DFT results

The reaction NH3(g) + CH3* → NH2* + CH4(g) (exchange with a surface group; the molecule's H atom bonds to the surface group's C atom, and the rest of the molecule stays on the surface) at a surface B atom next to Ga on (0001) surface of GaN, hydrogen-terminated away from the reaction site (H coverage of 3/4 monolayer, adjacent Ga-H group, surface supercell of 1.05 nm²) was studied in r2SCAN+rVV10, where its transition-state interatomic distance of the H–C bond made in the reaction equals 1.29 Å, its transition-state interatomic distance of the N–H bond broken in the reaction equals 1.47 Å, its transition-state interatomic distance of the B–C bond broken in the reaction equals 2.11 Å and its lower bound on ν$_{imag}$ at the transition state equals 1138 cm⁻¹. Within r2SCAN+rVV10, the reaction C4H7O* + H2O → butanal + OH* at a full inhibitor layer of butanal (bound by butanal → C4H7O* + ½ H2; 4.0 per nm²) on clean tungsten (110) surface (supercell area of 1.48 nm²) is found to have a d$_{TS}$(H–C) of the bond formed in the reaction of 1.45 Å, an O–H separation at the saddle point for the bond that breaks of 1.17 Å, a smallest of the 4 scissile carbon–tungsten bond distances at the transition state of 2.28 Å, a longest carbon–tungsten distance in the transition state among the 4 such bonds broken in the reaction of 2.55 Å, an O–W separation at the saddle point for the bond that breaks of 2.02 Å and a lower bound on ν$_{imag}$ of the transition state of 1048 cm⁻¹. Within r2SCAN+rVV10, the reaction C6H9* + H2O → hexyne + OH* at a full inhibitor layer of 3-hexyne (bound by hexyne → C6H9* + ½ H2; 2.8 per nm²) on clean TiN(100) surface (supercell area of 1.78 nm²) is found to have a d$_{TS}$(H–C) of the bond formed in the reaction of 1.52 Å, an O–H separation at the saddle point for the bond that breaks of 1.14 Å, a smallest of the 3 scissile carbon–titanium bond distances at the transition state of 2.56 Å, a longest carbon–titanium distance in the transition state among the 3 such bonds broken in the reaction of 2.72 Å, a lower bound on ν$_{imag}$ of the transition state of 665 cm⁻¹ and a zero-point correction to the TS energy referenced to the separated reactants of -0.01 eV. Within r2SCAN+rVV10, the reaction Si-H* + RuCpEt(CO)2 → Si-Ru(C5H5)(CO)2* + C2H6 (RuCpEt(CO)2 = dicarbonyl(cyclopentadienyl)(ethyl)ruthenium) on Si(100)-(2×1), with one H on each dimer atom (1.18 nm² cell) is found to have a d$_{TS}$(H–C) of the bond formed in the reaction of 1.30 Å, a d$_{TS}$(Ru–Si) of the bond formed in the reaction of 3.94 Å, a Si–H separation at the saddle point for the bond that breaks of 2.17 Å, a Ru–C separation at the saddle point for the bond that breaks of 2.40 Å and a lower bound on ν$_{imag}$ of the transition state of 698 cm⁻¹. Within r2SCAN+rVV10, the reaction O-H* + HfCp2Me2 → O-Hf(C5H5)Me2* + CpH (HfCp2Me2 = bis(cyclopentadienyl)dimethylhafnium) on OH- and NH-terminated β-Si$_3$N$_4$(0001) (6.0 OH/nm², 6.0 NH/nm²) (supercell area of 1.50 nm²) (remark: the slab has a lower form) is found to have a d$_{TS}$(H–C) of the bond formed in the reaction of 1.26 Å, a d$_{TS}$(Hf–O) of the bond formed in the reaction of 2.61 Å, an O–H separation at the saddle point for the bond that breaks of 1.47 Å and a lower bound on ν$_{imag}$ of the transition state of 527 cm⁻¹. Within r2SCAN+rVV10, the reaction O-GaMe2* + H2O → O-GaMe(OH)* + CH4 (co-reactant's ligand exchange; following O-H* + GaMe3 → O-GaMe2* + CH4; the grafted Ga is bonded to two O of the surface) on amorphous InGaZnO$_4$ with a surface OH concentration of 6.9 per nm² (surface supercell of 1.16 nm²) (remark: one patch of a glass that a learned potential made; other bonds change too) is found to have a transition-state interatomic distance of the H–C bond made in the reaction of 1.31 Å, a transition-state interatomic distance of the Ga–O bond made in the reaction of 3.19 Å, a transition-state interatomic distance of the O–H bond broken in the reaction of 1.35 Å, a transition-state interatomic distance of the Ga–C bond broken in the reaction of 2.22 Å and a lower bound on ν$_{imag}$ at the transition state of 950 cm⁻¹. Within r2SCAN+rVV10, the reaction O-H* + HfCpCl3 → O-HfCl3* + CpH (HfCpCl3 = trichloro(cyclopentadienyl)hafnium) on hydroxylated monoclinic ZrO2(-111), with 4.5 bridging OH per nm² (1.33 nm² cell) is found to have a d$_{TS}$(H–C) of the bond formed in the reaction of 1.30 Å, a d$_{TS}$(Hf–O) of the bond formed in the reaction of 1.96 Å, an O–H separation at the saddle point for the bond that breaks of 1.36 Å, a smallest of the 5 scissile hafnium–carbon bond distances at the transition state of 2.62 Å, a longest hafnium–carbon distance in the transition state among the 5 such bonds broken in the reaction of 3.51 Å and a lower bound on ν$_{imag}$ of the transition state of 908 cm⁻¹. Within r2SCAN+rVV10, the reaction O-H* + HfCp(OMe)3 → O-Hf(OMe)3* + CpH (HfCp(OMe)3 = (cyclopentadienyl)trimethoxohafnium) on OH-terminated amorphous Ta$_2$O$_5$ (4.7 OH nm⁻²) (supercell area of 1.27 nm²) (remark: one patch of a glass that a learned potential made; the slab has a lower form) is found to have a d$_{TS}$(H–C) of the bond formed in the reaction of 1.31 Å, a d$_{TS}$(Hf–O) of the bond formed in the reaction of 2.08 Å, an O–H separation at the saddle point for the bond that breaks of 1.35 Å and a lower bound on ν$_{imag}$ of the transition state of 901 cm⁻¹.